First-principles data

[r2SCAN] As_Ga near the HfO2/GaAs(110) interface, site 1.1 Å inside GaAs from interface 2, where the lower (110) face of GaAs meets HfO2, with 3 As and 1 O nearest neighbours (remark: one site in one model; includes a wider rearrangement of the stack; not converged with the cell's size; the same calculation in HSE06 missed its lab check): effective correlation energy U (charge 0) = 1.22 eV
[ωB97X-D3(BJ)] metathesis reaction RuOF4 + BCl3 → RuOClF3 + BCl2F in the gas phase: activation entropy at 298 K and 1 bar (from separated reactants, singlet path) = -166.1 J/(mol K), zero-point contribution to the activation enthalpy (from separated reactants, singlet path) = 0.9 kJ/mol
[r2SCAN] zirconium grain boundary diffusion in fcc copper at the Σ9 (221)[1-10] symmetric tilt GB (remark: this method missed its lab check; may depend on the cell's width): migration barrier of the pair of substitutional Zr and a vacancy on Cu sites (along [11-4]) = 1.89 eV, migration barrier of the Zr interstitial or interstitialcy (along [1-10]) = 0.59 eV
[r2SCAN ΔSCF] amorphous In-Zn oxide (In:Zn = 1:2), Zn atom (neighbours O at 1.92, 1.95 and 1.99 Å; H at 1.63 Å; nearest metal Zn at 2.80 Å; 1.63 Å from the defect) at an O vacancy holding one H (charge -1; as H on metal; the missing O was bonded to 4 Zn; nearest metals Zn at 1.8 Å, Zn at 1.8 Å, Zn at 2.0 Å, Zn at 2.1 Å and Zn at 2.9 Å) (remark: not checked against measurements; a learned potential made the glass; it may ionize in a larger cell; metals trap two of the electrons, and in HSE06 such forms are almost never as stable as charge +1; without the cell's charged background, about 0.2 eV higher per unit of positive charge): core-level Zn 2p binding-energy shift (relative to its element's mean in the defect-free film) = 0.11 eV
[HSE06-D3(BJ)//r2SCAN+rVV10] fluorinated anatase TiO2(101), with 10.3 F per nm², reaction Ti* + 4 F* + 3 SiH4(g) → Ti vacancy + TiH3F(g) + 3 SiH3F(g) at a top Ti atom (originally bonded to 4 O and 2 F), 1.16 nm² cell (remark: r2SCAN+rVV10 missed its lab check on which materials etch): overall reaction energy per atom removed = 6.72 eV
[r2SCAN+rVV10] bare GaN (11-20) surface, reaction Zn(C2H5)2(g) → ZnC2H5* + C2H5* (dissociative adsorption; ZnC2H5 goes to the N atom and C2H5 to the Ga atom) at two bonded surface atoms (bare Ga and bare N), in-plane supercell area of 1.14 nm² (remark: this method missed its lab check on barriers; no saddle was found; the barrier from the intact adsorbed state is unknown): activation barrier (from the start of the path) = 0.00 eV
[PBEsol ΔSCF on r2SCAN+rVV10 geometries] α-cristobalite SiO2(101) with 4.9 single silanols per nm², Cl atom (in Cl3HW; bonded to W; Cl-W 2.27 Å) of the adsorbed product of the step O-WCl4* + AlHMe2 → O-WHCl3* + AlMe2Cl (earlier: WCl5 binds at O-H and loses Cl as HCl), coverage 0.61 per nm² (remark: not checked against measurements; the product may have lower forms; less sure, as electrons probably drifted into a level that the hole pulls down): core-level Cl 2p3/2 binding-energy shift (relative to Cl bonded to H in gaseous HCl) = -2.64 eV
[DD-r2SCAN + one-dimensional multiphonon theory with HSE06 coupling] w-aluminum nitride, Si–vacancy complex (SiAl–VN), net spin moment: 1 μB for charge +3, 0 μB for charge +2, metastable defect configuration for charge +3 (remark: one charge is never the lowest (negative U); the pair isn't bound at some charges; the repulsion is overstated; such values missed their lab check badly, and real capture can be far faster): direct multiphonon capture cross-section at 300 K (hole capture at charge +2) = 8.1e-22 cm²
[r2SCAN with semicore states] Ga-Zn-O in the amorphous phase (Ga:Zn at. ratio 2:1), O atom (bonded to 2 Ga and 1 Zn at 1.85 to 2.00 Å) (the lower in coupling of 2 such), melt-quench model no. 8, without defects (remark: such values missed their lab check; a learned potential made the glass; the sign means little, as η is near 1): quadrupole coupling C_Q of ¹⁷O = 5.01 MHz
[PBEsol] iridium (Ir) (Fm-3m), Ta randomly substituted for Ir, concentration of 5.8 per 100 host sites: typical distance from Ta to the nearest Ta = 3.50 Å, typical distance from Ta to the nearest Ir = 2.67 Å, typical distance from Ir to the nearest Ir = 2.69 Å
[r2SCAN+rVV10] hydroxylated α-Al2O3(0001) (15.3 bridging OH/nm²), gain peak (mostly the O-H stretch of OH bonded to two Al) in the infrared difference spectrum (after less before, reacting groups only, field normal to the surface, 20 cm-1 line width) of the step O-H* + (O)2MoF4* → (O)3MoF3* + HF (earlier: MoF6 binds at O-H and loses F as HF, then the grafted group loses F as HF to another O-H), in-plane cell area of 1.4 nm² (remark: such values missed their lab check in r2SCAN+rVV10; the product may have lower forms): harmonic wavenumber = 3831 cm-1
[HSE06] diamond cubic Si (Fd-3m), Zn on Si's site next to interstitial Si, net spin 1 μB at charge +1 and 0 μB at charge 0 (remark: it has rearranged away from the named sites): mass-weighted displacement ΔQ between the charge states (+1/0) = 0.27 amu^½ Å, largest displacement of an atom between the charge states (+1/0) = 0.01 Å
[PBEsol on rescaled r2SCAN geometries] ruthenium (Ru) (P6_3/mmc), interstitial-substitutional C-Cl pair, with Cl replacing Ru and displaced from the ideal lattice site,, 96-site cell, pair separation 3.51 Å, no common host neighbours, C with 6 and Cl with 3 Ru neighbours (remark: not checked against measurements; may include binding to the vacancy beside Cl; the interaction reaches far, so further shells and periodic images may matter): binding energy (positive if they attract) = 0.238 eV
[r2SCAN-D4//ωB97X-D3(BJ)] gas-phase silylation Co(EtCp)2 + SiH4 → Co(EtCp)(SiH3) + EtCpH, EtCpH: 1-ethylcyclopentadiene (remark: not checked against measurements; the saddle lies below the separated products): activation enthalpy at 298 K (from separated reactants, quartet path) = 176.6 kJ/mol
[ωB97M-V/SMD//B3LYP-D4 with 12 explicit outer waters] aqueous acid–base equilibrium [Ge(C2H3O2)(C2H4O2)(OH)3] ⇌ H⁺ + [Ge(C2H3O2)2(OH)3]⁻, ligand, in any protonation state: acetate (remark: this method missed its lab check; the method's mean absolute error on like measurements is 1.6 log units): pKa at 25 °C = 0.6, standard Gibbs energy of reaction at 25 °C = 3.6 kJ/mol
[HSE06 on r2SCAN geometries] amorphous In-Zn oxide (In:Zn = 1:5), Zn atom (bonded to 4 O; 3.64 Å from the defect) at interstitial H (charge -1; as a hydroxyl; nearest metals Zn at 2.4 Å, Zn at 2.4 Å, Zn at 2.6 Å, Zn at 2.8 Å and In at 2.9 Å) (remark: such values missed their lab check; a learned potential made the glass; it may ionize in a larger cell; metals trap two of the electrons, and in HSE06 such forms are almost never as stable as charge +1): quadrupole coupling C_Q of ⁶⁷Zn = -16.3 MHz
[binary-encounter-Bethe (BEB) theory on G0W0 levels//ωB97X-D3(BJ)] gaseous Ti(CH2Ph)Cl3, name: (benzyl)trichlorotitanium (remark: not checked against measurements): total electron-impact ionization cross section at 10 eV = 0.295 Å², total electron-impact ionization cross section at 12 eV = 1.09 Å², total electron-impact ionization cross section at 15 eV = 4.78 Å², total electron-impact ionization cross section at 20 eV = 11.8 Å², total electron-impact ionization cross section at 30 eV = 21.4 Å², total electron-impact ionization cross section at 50 eV = 28.9 Å²
[optB88-vdW//rev-vdW-DF2] Al(CH3)ClI(ads) → Al(CH3)Cl(ads) + I(ads) on Al/Cu-terminated θ-CuAl2(101) (remark: the same calculation in rev-vdW-DF2 missed its lab check): activation barrier from the adsorbed reactant = 0.15 eV, energy of the transition state relative to the gas-phase reactant = -1.45 eV
[r2SCAN with a full core hole] Ga-Zn-O in the amorphous phase (Ga:Zn at. ratio 1:2), O atom (of a hydroxyl; neighbours Ga at 1.91 Å (which has 4 O), Zn at 2.02 Å (4 O); H at 0.984 Å; 0.98 Å from the defect) at interstitial H (charge +1; as a hydroxyl; nearest metals Ga at 2.5 Å, Zn at 2.5 Å, Zn at 2.8 Å, Ga at 3.0 Å and Zn at 3.3 Å), 1 eV smearing, energy calibration from the experimental ZnO peak position (remark: not checked against measurements; a learned potential made the glass; includes a lasting rearrangement of the glass): peak cross-section of the O K-edge absorption (1st of 3 peaks) = 1.15 Mb, peak cross-section of the O K-edge absorption (2nd of 3 peaks) = 1.61 Mb, peak cross-section of the O K-edge absorption (3rd of 3 peaks) = 0.41 Mb
[PBEsol on HSE06 geometries] cubic indium phosphide (F-43m), Mg–vacancy complex (MgIn–VP), charge +1, spin 1/2, about C3v symmetry, nucleus: In with 4 P at 2.55 to 2.59 Å, 4.03 Å from the atom with the most spin, mean of 3 alike (remark: this charge is never the stable one; the isotropic part lacks core polarization): isotropic ¹¹⁵In hyperfine coupling a = 29.3 MHz, axial ¹¹⁵In hyperfine coupling b (A∥ = a + 2b) = 2.69 MHz
[r2SCAN] amorphous In-Ga-Zn oxide (In:Ga:Zn = 2:1:3), Zn atom (with a share of the trapped electrons; neighbours O at 2.02, 2.08 and 2.10 Å; nearest metal Zn at 2.43 Å; 1.63 Å from the defect) at an O vacancy (charge 0; the missing O was bonded to 1 In, 1 Ga and 2 Zn; nearest metals Zn at 1.6 Å, Zn at 1.6 Å, In at 2.0 Å, Ga at 2.3 Å and Zn at 3.3 Å) (remark: not checked against measurements; a learned potential made the glass; with the core hole its sign may differ): initial-state Zn 1s binding-energy shift (relative to its element's mean in the defect-free film) = 0.74 eV, initial-state Zn 1s binding-energy shift (relative to the same atom without the defect) = 1.02 eV
[r2SCAN with HSE06 band edges + a hydrogenic model with r2SCAN's band mass] MgO2Zn (Pmc2_1), Ag interstitial (Ag_i), alloy with ordered site occupancies, growth conditions best suited to forming the defect, μ_Ag − μ_Ag(elemental) = 0 eV (remark: a lower state may be missing; not checked against measurements): formation energy with Fermi level at valence band top (charge 0) = 5.06 eV
[r2SCAN] iridium monosilicide (IrSi) (Pnma), Cl diffusing interstitially, at the energy maximum along the 3D migration pathway, 2 Si and 2 Ir around Cl, host Si pushed off regular sites (remark: rough, from a coarse k-mesh): relaxation volume = 23.8 Å³
[PBEsol (partly with r2SCAN force constants) + T-matrix and Boltzmann transport] diamond (carbon), Mg interstitial (Mg_i), -2 charge state, 1 × 10²⁰ defects per cm³, excluding phonon scattering by free carriers (remark: the same calculation in r2SCAN missed its lab check on dopants that give free carriers; from a small supercell, whose images affect the defect strongly): reduction of the lattice thermal conductivity at 300 K = 80 %, added thermal resistivity at 300 K = 1.8 m K/kW
[spin-polarized r2SCAN+rVV10 on geometries relaxed without spin] a shorted capacitor of wurtzite Al0.67Sc0.33N (0001) between Pt(111) electrodes, 8 cation planes thick, ordered alloy with zigzag chains of the rarer cation, fcc Pt strained to fit the film, abrupt single-domain model, polarized from bottom to top, with one added N atom in the layer of cation plane 7 from the bottom, one per 55 Å², neutral cell (remark: not checked against measurements): formation energy of the added N (relative to N2 at 0 K, uncorrected) = 2.83 eV
[r2SCAN+rVV10//rev-vdW-DF2] the reaction (EtCp)* → cyclo[C(CHCH3)CHCHCHCH]* + H* on Rh(100) (remark: the same calculation in rev-vdW-DF2 missed its lab check): activation barrier from the adsorbed reactant = 0.17 eV
[r2SCAN] In-Ga-O in the amorphous phase (In:Ga at. ratio 2:1), O atom (bonded to 2 In and 1 Ga; 2.45 Å from the defect) (the higher in coupling of 2 such) at interstitial H (charge -1; as H on metal; nearest metals Ga at 1.6 Å, In at 2.1 Å, Ga at 3.0 Å, Ga at 3.1 Å and Ga at 3.4 Å) (remark: such values missed their lab check; a learned potential made the glass; usually not the lowest form at this charge): quadrupole coupling C_Q of ¹⁷O = 5.49 MHz, field-gradient asymmetry η = 0.67
[r2SCAN] hafnium diboride (HfB2) (P6/mmm), structure type AlB2, shear plane (0001), shear direction [2-1-10], other σij = 0: shear modulus (at small strain) = 273 GPa
[r2SCAN ΔSCF] a-InGaZnO4 at a low density of 5.24 g/cm³, metal atom (of those within 4 Å) whose 1s level changes most at interstitial H (charge +1) (remark: not checked against measurements; a learned potential made the glass; without the cell's charged background, about 0.2 eV higher per unit of positive charge; some sites aren't minima in HSE06; some sites include a lasting rearrangement of the glass): core-level Ga 2p binding-energy shift (relative to its element's mean in the defect-free film, mean over 13 sites where that is Ga) = 0.27 eV, core-level Ga 2p binding-energy shift (relative to its element's mean in the defect-free film, lowest of 13 sites where that is Ga) = -0.03 eV, core-level Ga 2p binding-energy shift (relative to its element's mean in the defect-free film, highest of 13 sites where that is Ga) = 0.63 eV
[r2SCAN] a-SnO2 with interstitial H, charge -1, hydroxyl O bonded to Sn at 2.12 and 2.13 Å, next O at 2.65 Å from H (remark: a learned potential made the glass; this method's wavenumbers just missed their lab check): harmonic O-H stretch wavenumber = 3062 cm-1, O-H bond length = 0.994 Å, Bader charge of H = 0.48 e
[r2SCAN] substitutional Cl at the O site in a-InGaZnO with In:Ga:Zn = 2:1:2, charge +1, as a chloride ion, with Cl bonded to Zn at 2.27 Å, In at 2.62 Å, In at 2.69 Å (remark: a learned potential made the glass): highest harmonic wavenumber of the defect's atoms, with the host held = 295 cm-1, Bader charge of that Cl = -0.66 e
[r2SCAN] C-type lanthanum oxide, substitutional Ag impurity at the La site (AgLa), 24d Wyckoff site with 6 oxygen neighbors, average site–O distance 2.45 Å (remark: the spin is unsure): unpaired electrons (charge +3) = 1, unpaired electrons (charge +2) = 0.0, unpaired electrons (charge 0) = 0.0, unpaired electrons (charge -1) = 1, unpaired electrons (charge -2) = 0.0, unpaired electrons (charge -4) = 0.0